First-principles data

## Ta2RhZn (No. 99), spin-unpolarized
r²SCAN results
ρ: 13.82 g/cm3
cohesion energy: 5.96 eV per atom
DOS at the Fermi level: 0.64 per eV per atom